ordered In0.6Ga0.4As0.4Sb0.6 (space group R3m) by HISS (remark: doubtful: the gap is so narrow that the bands may be inverted) → hole mass (harmonic mean over directions) 0.084 m_e
RbCl3 (space group P-1), (100) slab, slab thickness = 11.0 Å by r2SCAN meta-GGA → mean distance to the nearest neighbour 2.546 Å, distance between the film's outermost nuclei 9.669 Å, shortest distance between two atoms 2.277 Å
TiNi3Si4 (space group Pmc2_1), Sb atom occupying a Si lattice site (site 3 of 4), doped with 6.25% antimony by HISS → density of states within about 0.4 eV of the Fermi level 0.272 states/eV per atom
CaAl2SiO6 (space group Cc), Ni atom occupying an Al lattice site (6-fold site), sublattice concentration 1/8 by r2SCAN+rVV10 (remark: doubtful: it includes the strain energy of another functional's geometry) → substitution energy 6.42 eV